crystal, space group, system, theory, remark, net magnetic moment μ [Bohr magnetons per atom]
intermetallic Fe₅Ga, Cmmm, ε_biax = -0.8% in the (001) plane, r2SCAN+rVV10, -, 2.18
silver manganese oxide AgMnO₂, C2/m, ε_biax = -2% in the (100) plane, mBEEF, not the ground state, 1.00